DFT results

Crystal & Case & Theory & Remark & Result \\
\hline
Si dopant on the Hf site at the 180° (010) domain wall in orthorhombic Pca2_1 Hf$_{0.5}$Zr$_{0.5}$O$_{2}$ & with the tetragonal pattern kept and the polar layers in register, cations ordered in planes that alternate along c, at +1% biaxial strain across the polar axis, charge 0, defect at (0, 0, 0) of the non-polar parent's cell, one defect per 53 Å² of wall & r2SCAN on r2SCAN+rVV10 geometries & not checked against measurements; the defect partly reverses its neighbours; the wall slides freely from some places & defect binding energy at the domain wall, where positive values favour binding 0.737 eV \\
surface step SiHCH$_{3}$(ads) → CH$_{3}$(ads) + SiH(ads) on CsCl-structured RuSi(110) with mixed Ru/Si termination & - & harmonic transition-state theory on optB88-vdW//rev-vdW-DF2 & the same calculation in rev-vdW-DF2 missed its lab check on barriers & log10 of the forward rate constant in s⁻¹ at 200 °C 1.8; log10 of the forward rate constant in s⁻¹ at 300 °C 3.6; log10 of the forward rate constant in s⁻¹ at 400 °C 5.0; log10 of the reverse rate constant in s⁻¹ at 300 °C, per site at unit coverages 10.2 \\